Computed values

## PdCs2H4 in P42/mnm, No. 136, neutral H interstitial, 28-atom cell, from the pure elements
MACE-MPA-0 (machine-learned potential) results
defect formation enthalpy ΔHf: 0.44 eV

## Ga5N2PAs2 in Cm, No. 8, neutral N-site vacancy (site 1 of 2), 30-atom cell, from the pure elements
BLYP results
remark: doubtful: it includes the strain energy of another functional's geometry
defect formation enthalpy ΔHf: 0.66 eV

## La4Cu4O4SSe3 in P4mm, neutral S interstitial, 32-atom cell, from the pure elements
r²SCAN results
defect formation enthalpy ΔHf: 1.62 eV

## Zn2Pb3S5 in C2/m, No. 12, neutral antisite Pb on the Zn sublattice, 30-atom cell, from the pure elements
r2SCAN+rVV10 results
remark: doubtful: it includes the strain energy of another functional's geometry
defect formation enthalpy ΔHf: -0.05 eV

## SnMgRbCs in Amm2, No. 38, neutral antisite Mg on the Sn sublattice (site 1 of 2), 32-atom cell, from the pure elements
optB86b-vdW results
remark: doubtful: it includes the strain energy of another functional's geometry
defect formation enthalpy ΔHf: 1.80 eV

## LaRu2GeSi in I4mm, neutral Ge-on-Si antisite, 25-atom cell, from the pure elements
r²SCAN results
defect formation enthalpy ΔHf: 0.53 eV

## Pd3Ti2Te8Se2 in P3m1, No. 156, neutral antisite Ti on the Pd sublattice (site 3 of 3), 45-atom cell, from the pure elements
HSE06+D3(BJ) results
remark: doubtful: it includes the strain energy of another functional's geometry
defect formation enthalpy ΔHf: -1.16 eV

## In3Ga5As8 in Fmm2, neutral As vacancy (next to 4 Ga), 32-atom cell, from the pure elements
HSE06 results
remark: doubtful: it includes the strain energy of another functional's geometry
defect formation enthalpy ΔHf: 3.65 eV

## Al2GaInSb4 in Amm2, No. 38, neutral Cu interstitial defect, 32-atom cell, from the pure elements
LDA results
remark: doubtful: it includes the strain energy of another functional's geometry
defect formation enthalpy ΔHf: 1.42 eV

## Ta3TiVC5 in I4mm, neutral C vacancy (next to 5 Ta and 1 Ti), 50-atom cell, from the pure elements
r2SCAN+SOC results
defect formation enthalpy ΔHf: 0.63 eV

## Pt2Pd7 in P-62m, neutral Pd-on-Pt antisite, 27-atom cell, Pd-rich
PBEsol results
defect formation enthalpy ΔHf: 0.31 eV

## HfNiP2 in P4/nmm, No. 129, neutral C interstitial defect, 32-atom cell, from the pure elements
LDA results
remark: doubtful: it includes the strain energy of another functional's geometry
defect formation enthalpy ΔHf: 3.19 eV

## ordered Ba0.8Ca0.2F2 in I4/m, No. 87, neutral Ba-site vacancy, 30-atom cell, from the pure elements
r2SCAN+D3(BJ)-ATM results
defect formation enthalpy ΔHf: 14.14 eV

## ZnIr7 in Fm-3m, No. 225, neutral antisite Zn on the Ir sublattice (next to 12 Ir), 32-atom cell, Ir-rich
r²SCAN results
remark: doubtful
defect formation enthalpy ΔHf: 0.83 eV

## Y4Si3 in I-43d, No. 220, neutral O interstitial defect, 28-atom cell, Si-rich
HSE06 results
remark: doubtful: it includes the strain energy of another functional's geometry
defect formation enthalpy ΔHf: -3.56 eV

## MgRh2Ga4 in P42/mnm, neutral Rh vacancy, 28-atom cell, from the pure elements
r²SCAN results
defect formation enthalpy ΔHf: 2.21 eV